Calculated properties

hexagonal NaH (space group P63/mmc, no. 194) by DFT (r2SCAN) -> density 1.44 g/cm³, energy above competing phases 23 meV/atom, cohesive energy 1.97 eV/atom; vs lab value: NaH (Fm-3m): cohesive energy 91.7 kcal/mol (atomization energy per formula unit); NaH (rock-salt, Fm-3m): density 1.396 g/cm³
zircon-type TiSiO4 by DFT (r2SCAN) -> density 4.00 g/cm³, energy above competing phases 120 meV/atom, cohesive energy 6.49 eV/atom